Simulation summary

Crystal & Symmetry & System & Method & Remark & Result \\
\hline
monoclinic C2TeTm2 & C2/c & temperature: 300 & Boltzmann equation in PET-OMat, on a structure that the potential relaxed and DFT didn't & without scattering by electrons; metallic, and in good metals electrons carry most of the heat; the lattice part leaves out scattering by electrons, so may be too high & mean phonon thermal conductivity κ_ph at 300 K from the Peierls-Boltzmann equation with a learned interatomic potential 1.42 W m⁻¹ K⁻¹; phonon thermal conductivity in the direction of highest conductivity at 300 K from Boltzmann transport calculations with an ML potential 1.69 W m⁻¹ K⁻¹; lowest directional lattice thermal conductivity at 300 K from the Boltzmann transport equation with a machine-learning interatomic potential 1.16 W m⁻¹ K⁻¹; max/min LTC anisotropy at 300 K (MLIP-BTE) 1.45; mean lattice contribution to the thermal conductivity at 300 K with all elements monoisotopic (Boltzmann equation, machine-learnt potential) 1.42 W m⁻¹ K⁻¹; κ_ph(300 K) along a from Boltzmann transport with a machine-learned force field 1.62 W m⁻¹ K⁻¹ \\
tetragonal SiTe4Zn2 & I-4 & temperature: 300 & Boltzmann equation in PET-MAD, on a structure that the potential relaxed and DFT didn't & - & mean phonon thermal conductivity κ_ph at 300 K from the Peierls-Boltzmann equation with a learned interatomic potential 5.77 W m⁻¹ K⁻¹; phonon thermal conductivity in the direction of highest conductivity at 300 K from Boltzmann transport calculations with an ML potential 6.32 W m⁻¹ K⁻¹; lowest directional lattice thermal conductivity at 300 K from the Boltzmann transport equation with a machine-learning interatomic potential 4.67 W m⁻¹ K⁻¹; max/min LTC anisotropy at 300 K (MLIP-BTE) 1.35; mean lattice contribution to the thermal conductivity at 300 K with all elements monoisotopic (Boltzmann equation, machine-learnt potential) 5.98 W m⁻¹ K⁻¹; mean relative phonon linewidth at 300 K (BTE, machine-learning potential) 0.87 % \\
monoclinic Dy2MgO6Re & P21/c & temperature: 300 & Boltzmann equation in PET-OMat, on a structure that the potential relaxed and DFT didn't & without scattering by spins & mean phonon thermal conductivity κ_ph at 300 K from the Peierls-Boltzmann equation with a learned interatomic potential 2.99 W m⁻¹ K⁻¹; phonon thermal conductivity in the direction of highest conductivity at 300 K from Boltzmann transport calculations with an ML potential 3.37 W m⁻¹ K⁻¹; lowest directional lattice thermal conductivity at 300 K from the Boltzmann transport equation with a machine-learning interatomic potential 2.72 W m⁻¹ K⁻¹; mean lattice contribution to the thermal conductivity at 300 K with all elements monoisotopic (Boltzmann equation, machine-learnt potential) 3.00 W m⁻¹ K⁻¹; κ_ph(300 K) along a from Boltzmann transport with a machine-learned force field 2.88 W m⁻¹ K⁻¹; BTE-calculated LTC along the b axis at 300 K using a machine-learning force field (MLFF) 3.37 W m⁻¹ K⁻¹ \\
CdO & P63/mmc & temperature: 300 & Boltzmann equation in PET-MAD, on a structure that the potential relaxed and DFT didn't & - & mean phonon thermal conductivity κ_ph at 300 K from the Peierls-Boltzmann equation with a learned interatomic potential 17.46 W m⁻¹ K⁻¹; phonon thermal conductivity in the direction of highest conductivity at 300 K from Boltzmann transport calculations with an ML potential 24.82 W m⁻¹ K⁻¹; lowest directional lattice thermal conductivity at 300 K from the Boltzmann transport equation with a machine-learning interatomic potential 13.78 W m⁻¹ K⁻¹; max/min LTC anisotropy at 300 K (MLIP-BTE) 1.80; mean lattice contribution to the thermal conductivity at 300 K with all elements monoisotopic (Boltzmann equation, machine-learnt potential) 17.91 W m⁻¹ K⁻¹; mean relative phonon linewidth at 300 K (BTE, machine-learning potential) 2.92 % \\